Simulation summary

a mean-field microkinetic model on r2SCAN+rVV10//rev-vdW-DF2 (worse than guessing on published processes) predicts that thermal ALD of Rh on Rh(111) using sequential pulses of Rh(EtCp)(COD), O3 and H2 (doses: 10 Pa for 2 s then 100 Pa for 10 s then 100 Pa for 10 s, with 5 s purges, cod: 1,5-cyclooctadiene) (remark: this model missed its lab check; the model has no sink for the precursor's carbon, so any that stays limits growth; the slab's lower magnetic state isn't used; self-limited growth) has a net Rh growth per cycle (200 °C) of 1.5 atoms/nm², a net Rh growth per cycle (300 °C) of 1.4 atoms/nm² and a net Rh growth per cycle (400 °C) of 1.3 atoms/nm².